DFT results

Crystal  Space group  System  Functional  Remark  Result  measured
tetragonal ScHf2Cu3  P4/mmm  -  GGA-PBEsol  -  lowest optical phonon at the zone centre (negative if imaginary) 60.52 cm⁻¹  -
orthorhombic Ba2PtAu  Amm2  -  SevenNet-l3i5 (machine-learned potential)  -  lowest optical phonon at the zone centre (negative if imaginary) 40.32 cm⁻¹  -
orthorhombic Ta2AuAl  Cmm2  at the lattice parameters of Ta2AuZn  HSE  -  density of states within about 0.2 eV of the Fermi level 0.340 states/eV per atom; mean Fermi velocity 5.568 10⁵ m/s  -
CuNiO2  C2/m  +0.5% biaxial strain in the (001) plane  r2SCAN+SOC  doubtful  largest spin moment on one atom 1.532 μB; largest orbital moment on one atom, in size 0.075 μB  -
tetragonal ScAgO  P4/nmm  -  AM05  -  theoretical band gap 0.00 eV  -
rhombohedral Ta2Cr3Mn  R-3m  at the lattice parameters of Ta2V3Mn  AM05  -  density of states within about 0.2 eV of the Fermi level 1.618 states/eV per atom  -
tetragonal ordered PbSe0.5Te0.5  P4/nmm  under biaxial strain of +1.6% in the (001) plane  r2SCAN+rVV10  -  energy relative to the unstrained cell 6.547 meV/atom; mean in-plane stress, positive in tension 1.979 GPa  -
full-Heusler TaFe2Al  Fm-3m  +0.8% biaxial strain in the (110) plane  GGA-PBEsol  -  volume 12.6 Å³/atom  -
MgZnGeSe3S  P1  -  GW (G0W0 from HSE06)  -  theoretical band gap 3.25 eV  -
trigonal Ga4Al2AsSb5  P3m1  -  r2SCAN+rVV10+SOC  -  volume 27.7 Å³/atom  -
monoclinic CsRbThBaS4  P2/m  -  B1WC  -  theoretical smallest direct gap 3.180 eV  -
tetragonal LaZn3Si  I4mm  at the lattice parameters of LaZn3Al  r²SCAN  -  resistivity times mean free path, ρλ (along c) 17.83 10⁻¹⁶ Ω m²  -
orthorhombic ordered Cd0.25Hg0.75Se0.25Te0.75  Amm2  -  HSE03  -  volume 34.0 Å³/atom  -
tetragonal Pd3Au  I4/mmm  -  r²SCAN  without LO-TO splitting  highest zone-center phonon 200 cm-1  -
orthorhombic Ti3NbC2N2  Cmmm  -  HSE  doubtful: it includes the strain energy of another functional's geometry  formation energy -1.34 eV/atom  -
monoclinic Al2O3 (alumina)  C2/m  -  r2SCAN+D3(BJ)  -  theoretical band gap 5.56 eV  Al2O3 (α, R-3c): band gap = 8.8 eV (direct)